Relaxed structures from a DFT study of interstitial Mg at the threading screw (c-type) dislocation in AlN (P63mc)

They can include metastable forms and reference structures, such as a clean host or a free molecule. Learned potentials proposed many of the starting structures, and made any amorphous part.

The defect in the dipole's cell (Al336MgN336, charge -2), relaxed in r2SCAN:
673
Lattice="17.0646 -18.8737 2.4891 20.2065 18.8737 -2.4891 0 0 9.9566" pbc="T T T"
N 17.395 11.641 -1.362
N 26.64 11.694 -1.391
N 15.878 14.246 -1.439
N 20.455 11.702 -1.199
N 23.548 11.701 -1.216
Al 14.235 9.852 -1.086
N 18.886 14.433 -1.06
N 21.999 14.411 -1.008
Al 15.81 7.21 -0.859
Al 26.666 9.889 -0.852
Al 15.81 12.505 -0.884
Al 17.359 9.868 -0.795
Al 18.91 7.185 -0.671
Al 25.116 7.197 -0.746
Al 20.451 9.895 -0.66
Al 23.557 9.894 -0.681
N 20.474 17.121 -0.708
Al 17.358 4.501 -0.585
Al 23.581 4.487 -0.554
Al 22.014 7.191 -0.635
Al 18.883 12.603 -0.624
Al 21.997 12.591 -0.552
Al 25.111 12.583 -0.648
Al 20.465 4.495 -0.497
Al 17.29 15.339 -0.476
Al 20.433 15.289 -0.332
N 34.378 1.833 -0.071
N 4.915 4.503 -0.08
Al 4.897 0.882 0.136
N 7.978 4.594 0.101
Al 14.112 -0.912 0.191
Al 1.801 0.891 0.169
N 9.338 2.059 0.184
Al 29.423 -1.576 0.346
Al 7.94 0.92 0.274
Al 35.963 0.899 0.285
N 32.861 4.54 0.338
N 31.185 1.768 0.427
N 9.591 7.171 0.375
Al 15.765 -3.566 0.492
Al 32.834 0.799 0.546
Al 6.451 3.588 0.503
N 11.139 9.836 0.478
N 11.062 -4.485 0.622
N 11.16 4.481 0.574
Al 28.015 -3.904 0.739
N 31.014 -2.381 0.655
Al 11.072 1.499 0.673
N 29.736 4.519 0.736
N 12.712 7.176 0.72
Al 12.661 -3.51 0.836
Al 7.973 6.331 0.8
N 14.262 9.869 0.814
Al 9.449 3.759 0.885
N 28.194 7.205 0.905
N 12.88 1.954 1.028
N 15.824 7.198 1.041
N 26.634 9.886 1.047
N 15.808 12.598 1.008
N 7.976 -4.477 1.086
N 28.185 1.776 1.125
Al 31.341 3.58 1.063
N 14.289 4.542 1.069
N 26.627 4.502 1.115
Al 11.12 6.288 1.14
N 17.366 9.894 1.103
Al 29.659 -6.474 1.164
Al 11.129 -6.269 1.207
Al 31.188 -4.055 1.198
N 18.909 7.18 1.229
N 25.088 7.195 1.151
N 20.453 9.9 1.24
N 23.543 9.9 1.219
N 9.558 -1.733 1.254
N 17.355 4.47 1.315
N 23.552 4.476 1.349
Al 29.786 6.296 1.332
N 22.001 7.187 1.267
Al 12.675 8.979 1.26
N 18.903 12.621 1.274
N 21.997 12.606 1.348
N 25.09 12.6 1.254
Al 9.571 -8.974 1.355
N 4.898 -4.47 1.382
N 20.453 4.473 1.405
Al 14.222 11.677 1.383
N 17.337 15.373 1.421
Al 9.56 -3.614 1.541
N 25.1 1.769 1.503
Al 12.712 3.678 1.542
Al 14.244 6.336 1.542
Al 28.222 8.989 1.495
Al 8.011 -6.292 1.581
N 6.432 -1.773 1.564
N 15.776 1.748 1.556
N 18.887 1.77 1.636
N 21.997 1.771 1.629
Al 28.224 3.608 1.552
Al 26.669 6.299 1.646
Al 15.791 9.001 1.579
Al 15.702 14.444 1.634
N 20.452 15.311 1.566
N 3.36 -1.766 1.723
Al 29.705 0.928 1.736
Al 25.105 8.985 1.729
Al 17.331 11.7 1.714
Al 26.649 11.656 1.691
N 34.399 -1.656 1.793
Al 17.344 6.295 1.784
Al 23.563 6.289 1.845
Al 18.895 8.991 1.779
Al 22 8.991 1.83
N 20.406 -0.92 1.934
N 23.485 -0.932 1.925
Al 15.783 3.606 1.889
Al 25.127 3.595 1.918
Al 20.454 6.291 1.89
Al 20.434 11.697 1.875
Al 23.548 11.686 1.862
Al 6.462 -3.607 1.95
N 17.295 -0.925 1.968
N 26.483 -0.942 1.966
N 4.908 0.93 2.041
Al 18.897 3.601 2.044
Al 18.85 14.408 1.999
Al 3.347 -3.597 2.12
N 14.092 -0.973 2.11
N 29.398 -0.908 2.069
N 1.812 0.937 2.069
N 7.954 0.941 2.141
Al 26.651 0.889 2.118
Al 22.012 3.597 2.051
Al 21.991 14.381 2.068
N 18.863 -3.605 2.233
N 21.97 -3.616 2.217
Al 10.662 -0.701 2.223
Al 14.147 0.95 2.173
N 35.982 0.976 2.182
N 25.074 -3.642 2.308
Al 7.878 -0.884 2.256
Al 17.326 0.915 2.31
Al 20.446 0.912 2.324
Al 23.563 0.906 2.282
N 18.878 -14.362 2.393
N 20.422 -6.293 2.413
N 15.749 -3.607 2.386
Al 31.063 -1.9 2.379
Al 4.895 -0.911 2.383
N 10.989 1.014 2.447
N 6.473 3.615 2.409
Al 20.498 17.08 2.368
N 15.77 -14.342 2.529
N 20.429 -11.675 2.506
N 18.876 -8.976 2.531
N 21.975 -8.985 2.535
N 17.317 -6.286 2.494
N 23.529 -6.32 2.472
Al 1.809 -0.901 2.45
Al 35.977 -0.885 2.505
N 32.881 1.148 2.462
N 17.328 -11.663 2.566
N 23.518 -11.664 2.599
N 28.148 -3.746 2.582
Al 18.864 -1.774 2.634
Al 21.958 -1.783 2.618
N 15.772 -8.978 2.666
N 25.087 -9.028 2.688
N 26.624 -6.374 2.684
N 14.208 -6.321 2.71
N 12.634 -3.669 2.74
Al 15.739 -1.758 2.717
Al 25.013 -1.797 2.674
Al 3.359 1.786 2.734
N 9.554 3.69 2.745
N 8.018 6.311 2.698
N 14.215 -11.647 2.764
Al 27.977 -1.882 2.754
Al 6.436 1.782 2.806
N 9.592 8.96 2.837
Al 20.422 -15.293 2.906
N 12.647 -8.969 2.929
Al 20.422 -4.474 2.877
Al 23.52 -4.495 2.917
N 31.333 3.768 2.942
Al 17.328 -15.281 2.97
Al 17.326 -4.466 2.959
Al 32.972 -0.622 2.997
Al 34.479 1.899 3.005
Al 4.91 4.484 2.998
N 11.16 6.265 3.04
Al 18.88 -12.586 3.079
Al 21.967 -12.591 3.096
N 11.092 -11.655 3.063
Al 20.425 -9.883 3.114
Al 18.88 -7.172 3.068
Al 21.968 -7.18 3.063
N 29.741 -6.36 3.062
N 11.083 -6.287 3.107
Al 26.59 -4.551 3.139
N 31.26 -3.687 3.088
Al 9.494 1.849 3.062
Al 14.231 -15.275 3.181
Al 15.786 -12.569 3.211
Al 17.338 -9.877 3.178
Al 23.505 -9.884 3.202
Al 15.791 -7.185 3.213
Al 25.054 -7.222 3.208
Al 14.241 -4.522 3.186
Al 7.975 4.513 3.233
N 29.746 6.334 3.233
N 12.713 8.955 3.158
N 9.536 -8.974 3.253
Al 12.723 -1.947 3.319
N 14.275 11.659 3.274
Al 14.236 -9.866 3.376
Al 26.62 -9.907 3.431
N 9.421 -3.718 3.408
N 12.678 3.524 3.437
N 28.137 3.701 3.443
Al 32.929 4.589 3.394
N 14.258 6.265 3.435
Al 9.563 7.176 3.445
N 28.193 9.006 3.395
Al 12.686 -12.559 3.473
Al 12.68 -7.183 3.508
Al 28.16 -7.232 3.498
N 7.954 -6.321 3.481
N 29.745 1.295 3.547
Al 31.424 2.018 3.521
N 26.626 6.324 3.546
N 15.816 8.968 3.476
N 15.855 14.393 3.542
Al 29.707 -4.522 3.557
N 25.086 8.996 3.629
Al 11.121 9.868 3.554
N 17.378 11.675 3.605
N 26.634 11.679 3.592
Al 11.126 -9.877 3.672
Al 11.1 -4.503 3.69
Al 11.079 4.491 3.672
N 17.359 6.265 3.681
N 23.545 6.276 3.747
N 18.913 8.972 3.677
N 22.001 8.985 3.732
N 10.959 -1.363 3.813
N 15.797 3.562 3.779
N 25.094 3.571 3.825
Al 29.782 4.531 3.812
N 20.455 6.272 3.789
Al 12.668 7.183 3.81
N 20.458 11.693 3.777
N 23.549 11.702 3.762
Al 9.565 -7.197 3.868
N 6.427 -3.573 3.86
N 18.898 3.574 3.942
Al 14.227 9.884 3.895
N 18.919 14.401 3.904
N 3.339 -3.57 4.02
N 26.634 0.855 4
N 21.998 3.573 3.95
Al 28.221 7.21 3.978
N 22.013 14.407 3.97
N 7.903 -0.866 4.1
N 14.137 0.87 4.085
Al 14.209 4.487 4.125
Al 15.784 7.19 4.117
Al 26.66 9.882 4.13
Al 15.789 12.587 4.051
Al 7.964 -4.59 4.203
Al 9.286 -2.051 4.228
N 17.319 0.882 4.203
N 20.44 0.884 4.223
N 23.548 0.876 4.183
Al 12.471 1.766 4.236
Al 28.126 1.96 4.162
Al 26.651 4.552 4.211
Al 25.104 7.208 4.232
Al 17.342 9.886 4.173
N 1.837 -0.864 4.345
N 4.894 -0.875 4.28
Al 18.895 7.188 4.303
Al 22.006 7.191 4.344
Al 20.447 9.89 4.317
Al 23.553 9.896 4.297
Al 25.112 12.585 4.33
N 20.534 17.114 4.269
N 36.068 -0.836 4.391
Mg 29.834 -0.627 4.389
Al 17.328 4.494 4.39
Al 23.566 4.492 4.427
Al 18.89 12.587 4.353
Al 21.999 12.589 4.426
Al 4.895 -4.502 4.46
N 18.887 -1.804 4.531
N 21.986 -1.813 4.516
Al 20.452 4.495 4.48
Al 17.359 15.284 4.514
N 28.196 -1.906 4.62
N 15.805 -1.814 4.611
N 25.09 -1.831 4.573
N 3.389 1.816 4.633
Al 15.72 1.806 4.578
Al 25.14 1.789 4.6
Al 20.451 15.283 4.64
Al 6.436 -1.81 4.704
N 6.519 1.802 4.705
Al 18.88 1.81 4.705
Al 22.01 1.804 4.705
N 20.434 -15.258 4.805
N 20.432 -4.496 4.776
N 23.545 -4.518 4.819
Al 3.364 -1.807 4.809
N 33.188 -0.52 4.778
N 17.335 -15.235 4.869
N 17.327 -4.494 4.857
Al 34.499 -1.725 4.923
N 9.697 1.842 4.919
N 34.523 2.011 4.891
N 4.942 4.495 4.899
N 18.884 -12.562 4.978
N 21.984 -12.575 4.996
N 20.432 -9.879 5.014
N 18.88 -7.181 4.967
N 21.982 -7.193 4.963
N 26.666 -4.552 5.027
Al 17.351 -0.874 5.04
Al 20.444 -0.879 5.012
Al 23.548 -0.883 5.009
Al 26.705 -0.938 5.03
N 14.245 -15.155 5.065
N 15.784 -12.521 5.106
N 17.335 -9.867 5.075
N 23.531 -9.89 5.099
N 15.788 -7.204 5.11
N 25.09 -7.228 5.102
N 14.265 -4.599 5.081
N 12.916 -2.065 5.149
Al 1.827 0.893 5.149
Al 4.936 0.879 5.124
N 8.054 4.495 5.121
Al 14.31 -0.918 5.218
Al 8.126 0.914 5.202
Al 35.993 0.92 5.249
Al 17.334 -17.069 5.294
N 14.217 -9.842 5.273
Al 18.891 -3.569 5.313
Al 21.993 -3.58 5.292
N 32.924 4.662 5.297
N 9.6 7.153 5.34
N 12.672 -12.489 5.363
N 12.649 -7.182 5.409
N 28.221 -7.231 5.385
Al 25.097 -3.598 5.392
N 31.484 2.14 5.363
N 11.135 9.808 5.445
Al 18.89 -14.378 5.474
Al 20.436 -6.269 5.492
N 29.857 -4.482 5.468
Al 15.794 -3.582 5.452
Al 6.476 3.57 5.496
Al 15.812 -14.331 5.609
Al 17.351 -11.662 5.645
Al 20.432 -11.679 5.586
N 11.095 -9.858 5.571
Al 18.891 -8.967 5.609
Al 21.976 -8.976 5.617
Al 17.343 -6.269 5.568
Al 23.533 -6.288 5.554
N 11.089 -4.488 5.587
Al 28.21 -3.555 5.645
Al 33.001 1.113 5.557
N 11.179 4.481 5.564
Al 23.512 -11.679 5.688
Al 15.804 -8.976 5.746
Al 11.189 -1.49 5.657
N 29.745 4.558 5.727
N 12.706 7.16 5.706
Al 14.254 -11.635 5.839
Al 25.075 -9.003 5.767
N 9.537 -7.183 5.769
Al 14.27 -6.329 5.804
Al 26.631 -6.316 5.757
Al 9.58 3.518 5.804
Al 8.011 6.273 5.769
N 14.259 9.845 5.793
Al 12.801 -3.757 5.87
N 28.186 7.232 5.879
N 15.858 12.484 5.948
Al 12.682 -8.971 6.006
N 9.381 -1.953 6.038
Al 29.848 1.45 6.037
N 28.054 1.964 6.014
N 14.276 4.476 6.006
N 15.818 7.172 6.012
N 26.641 9.914 6.029
Al 11.131 -11.653 6.143
Al 29.743 -6.282 6.112
N 7.967 -4.543 6.106
Al 31.435 3.796 6.099
N 26.612 4.558 6.113
Al 11.115 6.267 6.13
N 25.082 7.218 6.132
N 17.38 9.856 6.072
Al 11.128 -6.287 6.172
N 12.692 1.738 6.177
N 18.914 7.17 6.205
N 22.004 7.186 6.246
Al 12.672 8.963 6.237
N 20.459 9.894 6.22
N 23.545 9.91 6.197
N 25.1 12.614 6.23
Al 9.573 -8.978 6.33
N 17.355 4.471 6.292
N 23.554 4.473 6.328
Al 29.779 6.339 6.307
Al 14.229 11.651 6.343
N 18.915 12.601 6.259
N 22.004 12.609 6.326
N 4.902 -4.466 6.359
N 20.457 4.47 6.382
N 17.357 15.298 6.409
Al 31.381 -3.564 6.528
N 25.126 1.742 6.506
N 15.822 1.774 6.481
Al 12.69 3.616 6.467
Al 14.239 6.292 6.494
Al 15.793 8.979 6.547
Al 28.224 9.012 6.475
N 20.457 15.309 6.542
Al 8.007 -6.333 6.583
Al 9.543 -3.67 6.561
N 6.49 -1.745 6.599
N 18.903 1.772 6.607
N 22.011 1.767 6.607
Al 28.197 3.69 6.59
Al 26.66 6.338 6.637
Al 15.846 14.235 6.643
N 3.393 -1.765 6.709
Al 25.108 9.006 6.71
Al 17.362 11.64 6.692
Al 26.67 11.694 6.67
N 34.627 -1.778 6.785
Al 17.346 6.292 6.76
Al 23.566 6.291 6.823
Al 18.906 8.974 6.757
Al 22.007 8.991 6.809
Al 23.558 11.696 6.839
Al 6.471 -3.602 6.93
N 31.66 -1.778 6.915
N 17.343 -0.924 6.945
N 20.439 -0.92 6.912
N 23.541 -0.934 6.902
Al 15.789 3.61 6.865
Al 25.134 3.59 6.893
Al 20.459 6.287 6.867
Al 20.448 11.691 6.856
N 26.712 -1.023 6.951
N 1.835 0.934 7.05
N 4.95 0.93 7.018
Al 18.902 3.602 7.018
Al 22.017 3.595 7.03
Al 18.877 14.392 6.994
Al 22.001 14.386 7.046
Al 3.358 -3.597 7.102
N 14.305 -0.932 7.081
Al 30.299 -0.544 7.113
Al 26.738 0.888 7.097
N 8.154 0.972 7.124
N 17.352 -17.029 7.191
N 18.881 -3.604 7.212
N 21.986 -3.618 7.191
Al 8.119 -0.947 7.198
Al 11.564 0.745 7.159
Al 14.364 0.895 7.182
N 36 0.951 7.157
N 25.09 -3.655 7.288
Al 17.362 0.917 7.283
Al 20.461 0.912 7.301
Al 23.579 0.904 7.266
N 18.899 -14.355 7.372
N 20.432 -6.293 7.391
N 15.773 -3.608 7.357
N 11.286 -0.971 7.401
Al 1.847 -0.902 7.434
Al 4.941 -0.909 7.366
Al 33.123 -0.806 7.395
N 32.918 1.067 7.414
N 6.49 3.607 7.391
Al 20.468 17.074 7.355
N 15.817 -14.28 7.507
N 20.443 -11.676 7.485
N 17.348 -11.642 7.543
N 18.886 -8.972 7.509
N 21.984 -8.994 7.515
N 17.328 -6.285 7.469
N 23.534 -6.322 7.453
N 28.184 -3.767 7.548
Al 36.07 -0.895 7.508
N 23.542 -11.696 7.582
N 15.783 -8.962 7.646
N 26.629 -6.4 7.641
Al 18.893 -1.774 7.615
Al 21.99 -1.785 7.591
Al 25.088 -1.799 7.615
N 14.24 -11.602 7.74
N 25.088 -9.04 7.661
N 14.224 -6.302 7.704
N 12.693 -3.677 7.728
Al 15.814 -1.773 7.738
Al 3.382 1.786 7.708
Al 6.504 1.762 7.741
N 9.606 3.666 7.709
N 8.022 6.307 7.66
N 9.568 8.922 7.813
Al 17.345 -15.267 7.944
Al 20.44 -15.293 7.883
N 12.651 -8.951 7.907
Al 17.34 -4.469 7.933
Al 20.434 -4.474 7.855
Al 23.526 -4.495 7.903
N 29.822 1.226 7.902
N 11.097 -11.624 8.046
Al 18.887 -7.17 8.046
Al 21.973 -7.186 8.042
N 29.739 -6.43 7.991
Al 12.752 -1.83 8.021
Al 34.467 1.846 7.99
N 31.363 3.728 7.991
Al 4.918 4.473 7.978
N 11.16 6.273 8.032
Al 18.89 -12.58 8.057
Al 21.979 -12.601 8.077
Al 20.431 -9.884 8.093
N 11.087 -6.256 8.073
Al 26.598 -4.585 8.077
Al 28.061 -2.005 8.071
N 12.709 8.943 8.139
Al 14.284 -15.17 8.165
Al 15.808 -12.53 8.191
Al 17.347 -9.864 8.158
Al 23.514 -9.905 8.176
N 9.538 -8.947 8.232
Al 15.802 -7.174 8.2
Al 25.056 -7.235 8.178
Al 14.27 -4.501 8.213
Al 7.998 4.517 8.162
N 29.746 6.324 8.205
Al 9.513 1.947 8.306
N 12.831 3.717 8.338
N 14.264 11.62 8.257
Al 26.618 -9.93 8.4
Al 14.246 -9.836 8.357
N 31.363 -3.96 8.363
Al 31.392 1.888 8.44
Al 32.943 4.568 8.409
N 14.3 6.313 8.395
Al 9.555 7.156 8.43
N 15.834 8.97 8.449
N 28.195 9.003 8.374
Al 12.716 -12.483 8.456
Al 28.155 -7.268 8.452
Al 12.682 -7.166 8.482
N 7.993 -6.259 8.478
Al 29.691 -4.651 8.536
N 9.572 -3.509 8.46
N 28.19 3.605 8.481
N 26.643 6.301 8.534
Al 11.092 9.802 8.537
N 29.672 -1.333 8.556
Al 11.147 4.491 8.629
N 25.093 8.994 8.608
Al 11.126 -9.851 8.654
Al 11.171 -4.479 8.685
N 17.374 6.269 8.663
N 23.554 6.274 8.723
N 18.926 8.964 8.658
N 22.005 8.986 8.71
N 6.455 -3.557 8.821
N 11.285 1.383 8.771
N 15.829 3.573 8.775
N 25.105 3.561 8.79
Al 29.801 4.522 8.8
N 20.466 6.269 8.768
Al 12.683 7.179 8.777
Al 9.581 -7.172 8.86
Al 31.429 -2.103 8.856
N 18.917 3.572 8.918
N 22.009 3.572 8.929
N 3.354 -3.567 9.001
N 26.707 0.817 9.003
N 14.346 0.874 9.03
Al 28.228 7.203 8.964
N 8.119 -0.863 9.115
Al 28.397 1.767 9.125
Al 14.29 4.587 9.123
Al 8.043 -4.479 9.16
N 17.37 0.881 9.183
N 20.456 0.882 9.201
N 23.562 0.873 9.163
Al 12.962 2.054 9.171
Al 26.682 4.502 9.183
Al 9.776 -1.766 9.283
N 1.825 -0.871 9.332
N 4.939 -0.874 9.258
N 32.892 -0.843 9.31
Al 4.922 -4.488 9.436
N 35.998 -0.858 9.399
N 24.978 -1.859 9.502
N 18.85 -1.804 9.514
N 21.942 -1.819 9.488
Al 6.534 -1.801 9.618
N 15.72 -1.798 9.639
N 3.356 1.816 9.607
N 6.441 1.819 9.637
Al 15.822 1.812 9.616
Al 25.179 1.786 9.554
Al 18.911 1.811 9.692
Al 22.024 1.806 9.684
N 20.442 -15.26 9.782
N 17.338 -15.239 9.844
N 17.297 -4.486 9.836
N 20.408 -4.498 9.754
N 23.503 -4.532 9.8
Al 3.381 -1.804 9.78
Al 34.375 -1.753 9.833
N 18.863 -7.179 9.947
N 21.962 -7.202 9.94
N 27.754 -2.248 9.923
N 12.531 -1.84 9.881
N 18.881 -12.564 9.957
N 21.981 -12.586 9.975
N 20.422 -9.883 9.992
N 26.519 -4.726 9.968
Al 17.307 -0.872 10.031
Al 20.414 -0.88 9.991
Al 23.489 -0.889 9.98
N 14.246 -15.187 10.065
N 15.779 -12.528 10.09
N 17.323 -9.862 10.057
N 23.513 -9.911 10.072
N 25.039 -7.289 10.075
N 15.759 -7.175 10.096
N 14.18 -4.496 10.103
Al 26.495 -0.96 10.061
Al 17.341 -17.072 10.262
N 14.21 -9.841 10.255
Al 18.869 -3.569 10.291
Al 21.967 -3.582 10.272
Al 18.891 -14.382 10.45
N 12.673 -12.504 10.354
N 28.152 -7.34 10.356
N 12.633 -7.172 10.379
N 29.603 -4.804 10.399
Al 25.062 -3.622 10.355
Al 20.422 -6.271 10.471
Al 23.513 -6.302 10.527
Al 15.812 -14.345 10.59
Al 17.346 -11.662 10.625
Al 20.43 -11.684 10.563
N 11.092 -9.857 10.551
Al 18.882 -8.967 10.589
Al 21.967 -8.983 10.592
Al 17.328 -6.262 10.552
Al 23.51 -11.692 10.657
Al 15.79 -8.961 10.727
Al 25.052 -9.041 10.744
Al 26.566 -6.422 10.741
Al 14.252 -11.638 10.826
N 9.539 -7.175 10.756
Al 14.226 -6.274 10.776
Al 12.678 -8.962 10.986
Al 11.13 -11.657 11.122
N 17.311 -17.043 12.164
